First-principles data

compound & space group & system & functional & result \\
\hline
monoclinic CsAg₂BiS₃ & P2₁/c & (100) slab & r²SCAN & surface energy 0.1 J/m2 \\
tetragonal ordered Mg₀.₂₅Zn₀.₇₅Se & I4̄2m & neutral vacant selenium site, Se-rich conditions & r²SCAN & defect formation energy 3.9 eV \\
Ca16Ge15SiN32 & I-4 & - & r²SCANh & calculated band gap with spin-orbit coupling 4.19 eV; density 4.41 g/cm³; energy above competing phases 10 meV/atom \\
Ca2GeO4 & Pnma & - & r²SCAN & calculated band gap 4.3 eV \\